Computed values

crystal; symmetry; case; functional; remark; mean work function φ (upper and lower surfaces) [eV]
Rh; Fm-3m; free-standing 0.76 nm thick (100) film, 4 atomic layers, with 6.9 Cl atoms/nm² adsorbed in an ordered layer on the top face; r2SCAN; this method missed its lab check on elements' work functions; 5.40